First-principles data

Ag7VF12 (space group R-3, no. 148) by r²SCAN => ratio of bulk to shear moduli (K/G) 10.4, compressional wave velocity 2.89 km s⁻¹, transverse wave speed c_T 0.85 km s⁻¹, mean sound velocity v_m 0.96 km s⁻¹, T_Debye 116 K, κ_ph,min 0.42 W/(m·K)
Hf3C2O (space group C2/m, no. 12) by r²SCAN => Hf 5d projected DOS at the Fermi level (states/eV per Hf atom) 0.37, C 2p projected DOS at the Fermi level (states/eV per C atom) 0.093, O 2p projected DOS at the Fermi level (states/eV per O atom) 0.081
RbLuMnS3 (space group Cmcm, no. 63) by r²SCAN+rVV10 => maximum sphere-projected spin moment 3.96 μ_B
CaPd3Ga5 (space group Cmcm, no. 63) by r²SCAN => mean Ca Bader volume 15.6 Å^3, mean Pd Bader volume 23.0 Å^3, mean Ga Bader volume 16.0 Å^3